Simulation summary

- wurtzite gallium(III) nitride, Mn–In defect pair (MnGa–InGa), charge 0, spin 2, about Cs symmetry: HSE06 total spin population on the Ga atoms 0.10 electrons, total spin population on the In atoms 0.00 electrons, total spin population on the Mn atoms 3.80 electrons, total spin population on the N atoms 0.10 electrons